At the DFT (PBEsol) level, Ag$_4$NiPdSn$_2$ (P$\bar{4}$m2, tetragonal) ([001]–[110] shear strain: +1.5%) shows an energy relative to the unstrained cell of 0.665 meV/atom and a shear stress of 0.850 GPa.

According to rev-vdW-DF2, Ge$_4$Se$_3$Te (Pm, monoclinic) (biaxial ε$_∥$ = -3%, (001) plane) has an energy relative to the unstrained cell of 14.81 meV/atom and a mean in-plane stress, positive in tension of -3.346 GPa.

At the rigid-ion Morse (force field) level, Ge$_3$O$_8$Si (C2/m, monoclinic) ([100]–[010] shear strain: +0.75%) shows an energy relative to the unstrained cell of 0.257 meV/atom and a shear stress of 1.205 GPa.

At the CHGNet 0.3.0 (machine-learned potential) level, Hf2CN (R-3m) (+2% uniaxial strain along [0001]) shows an energy relative to the unstrained cell of 3.835 meV/atom and a uniaxial stress, positive in tension of 4.590 GPa.

According to PET-OMAD-S+D3(BJ) (machine-learned potential), S$_5$Se$_5$Sn$_3$Ti$_2$ (P3m1, trigonal) (biaxial ε$_∥$ = +3%, (0001) plane) has an energy relative to the unstrained cell of 15.33 meV/atom and a mean in-plane stress, positive in tension of 3.766 GPa.

According to MACE-MPA-0 (machine-learned potential), Bi2ZrWO8 (C2) (+2.4% biaxial strain in the (010) plane) has an energy relative to the unstrained cell of 11.43 meV/atom and a mean in-plane stress, positive in tension of 5.289 GPa.

According to r2SCAN meta-GGA, O$_6$PbSrTi$_2$ (Imm2, orthorhombic) (+1.5% uniaxial strain parallel to [001]) has an energy relative to the unstrained cell of 1.279 meV/atom and a uniaxial stress, positive in tension of 2.174 GPa.

At the DFT (PBE) level, a sheet of TiSnS4 (+1% biaxial strain in its plane) shows an energy relative to the unstrained cell of 1.394 meV/atom and a mean in-plane stress, positive in tension of 0.805 N/m.